Simulation summary

LAK gives the Y-Ag-Al compound YAg2Al (space group P63/mmc) (remark: doubtful: it includes the strain energy of another functional's geometry) an enthalpy of formation of -0.2 eV atom⁻¹. PBEsol predicts that LaSrSbS (space group R3m) has an enthalpy of formation of -1.6 eV atom⁻¹. rVV10 gives indium aluminum sulfide (InAl2S3) (space group C2/m) an enthalpy of formation of -0.9 eV atom⁻¹. HSE06 gives Pb6S2Te3Se (space group Cm) an enthalpy of formation of -0.5 eV atom⁻¹. LDA gives platinum indium fluoride (PtInF6) (space group C2/m) (remark: doubtful: it includes the strain energy of another functional's geometry) an enthalpy of formation of -1.9 eV atom⁻¹. rVV10 gives the Ni-Cu-Ga compound NiCuGa (space group Amm2) an enthalpy of formation of -0.1 eV atom⁻¹. r²SCAN gives the Ba-Cd-Au-Zn compound BaCd2AuZn (space group I4mm) an enthalpy of formation of -0.4 eV atom⁻¹. PBEsol predicts that rhodium copper telluride (RhCuTe4) (space group P2/m) has an enthalpy of formation of -0.2 eV atom⁻¹.